Calculated properties

Ca3N6YZr2 (space group C2/m), (010) face, thickness t = 15.1 Å by DFT (PBEsol) → density of states within about 0.2 eV of the Fermi level 0.479 states/eV per atom
Al7Cu (space group P4/mmm) by hybrid DFT (HSE06) → density of states within about 0.4 eV of the Fermi level 0.312 states/eV per atom
B2CuRh5Sc2 (space group P4/mbm) by DFT (r2SCAN) → lattice constant a 9.216 Å, lattice constant c 3.047 Å [observed: a = 9.267, c = 3.029 Å (298 K)]
Ga2V2O7 (space group C2/m), (110) surface, 14.6 Å film by r²SCAN+rVV10 → largest spin moment on one atom 1.289 μB
AlBiS2 (space group C2/m), Pb substitutional on Al (PbAl), 1 in every 8 substituted by DFT (PBEsol) (remark: doubtful) → density of states within about 0.4 eV of the Fermi level 0.164 states/eV per atom
SbTi5 (space group Cmmm), (100) face, thickness t = 12.0 Å by DFT (r2SCAN) → density of states within about 0.2 eV of the Fermi level 1.162 states/eV per atom
Cu2NiSr (space group R-3m), (10-10) face, thickness t = 4.7 Å by hybrid DFT (HSE06) → computed band gap 0.00 eV
C4NbZr4 (space group I4/m) by r²SCAN+SOC → density of states within about 0.4 eV of the Fermi level 0.401 states/eV per atom
Nb2S5Se3W2 (space group Pm), P substitutional on S (PS) (site 2 of 5), 1 in every 10 substituted by rev-vdW-DF2 → density of states within about 0.4 eV of the Fermi level 0.513 states/eV per atom
MnCo2CSn (space group P4/mmm), Pd substituting for Co, 1 in 12 by hybrid DFT (HSE06) (remark: doubtful: it includes the strain energy of another functional's geometry) → substitution energy -0.31 eV
Ti2RuAu (space group P4/mmm), (110) surface, 6.4 Å film by DFT (r2SCAN) → density of states within about 0.2 eV of the Fermi level 0.848 states/eV per atom
CN2Zn (space group I-42d) by r²SCAN+D3(BJ) → computed smallest direct gap 4.283 eV
BaCuO4Pd2 (space group Ama2) by DFT (PBEsol) → volume 12.7 Å³/atom
I2S2Zr (space group C2/m) by N12-SX → computed widest gap near the Fermi level 2.222 eV, computed gap between filled and empty levels 2.222 eV
FrZnAs (space group P-6m2), (11-20) surface, 10.6 Å film by PET-MAD-S 1.6 (machine-learned potential) → surface energy 0.31 J/m2
Sc6IrCo5 (space group Cmmm), (010) surface, 13.1 Å film by vdW-DF-cx (remark: doubtful) → work function 3.47 eV